{"formula": "Ga2Al2SnO8", "sg": "C2/m", "xc": "r²SCAN", "me* [mₑ]": 0.34}
{"formula": "Sn3HfF10", "sg": "Pmmm", "case": "at 6 GPa", "xc": "GGA-PBE", "remark": "doubtful", "harmonic mean of the directional hole effective masses [mₑ]": 2.056}
{"formula": "Co4GeAs", "sg": "P-6m2", "xc": "GGA-PBE", "V/N [Å³/atom]": 11.6}
{"formula": "SnWO5", "sg": "Pm", "case": "+2.4% uniaxial deformation along [100]", "xc": "GGA-PBEsol", "V/N [Å³/atom]": 13.8}